Calculated properties

- periodic (101) heterostructure of rutile-structured TiO2 and SnO2, alternating layers 1 and 3 cation planes thick, mechanically free: DFT (LDA) (remark: not checked against measurements) ΔE relative to 0.25 TiO2 (rutile) + 0.75 SnO2 (rutile) 73.2 meV per formula unit